α-quartz silicon(IV) oxide (space group P3221, #154), Ge_{Si}-C_{Si} associate, net spin moment: 1 μB for charge +1, 0 μB for charge 0
functional: HISS
remark: one vibration describes it poorly; from an extrapolated curve; such values missed their lab check
dimensionless Huang–Rhys coupling constant S for the defect relaxing in charge state +1 from its charge 0 geometry: 87

monoclinic ZrO2 (space group P21/c), interstitial N, net spin 0 μB at charge -1 and 1 μB at charge -2
functional: HISS
remark: a lower electronic state was found; one charge is never the lowest (negative U); one vibration describes it poorly; such values missed their lab check
dimensionless Huang–Rhys coupling constant S for the defect relaxing in charge state -1 from its charge -2 geometry: 77
accepting-mode phonon energy ħΩ for charge state -1, along the -1/-2 configuration coordinate: 45 meV
accepting-mode phonon energy ħΩ for charge state -2, along the -1/-2 configuration coordinate: 34 meV